DFT results

r2SCAN+U and HSE06 run on orthorhombic VSmO₃ finished: highest polar longitudinal frequency = 716 cm-1
r2SCAN and r2SCAN+rVV10 run on ordered Mg₀.₂₅Cd₀.₂₅Zn₀.₅Se (I-42m) finished: highest polar longitudinal frequency = 329 cm-1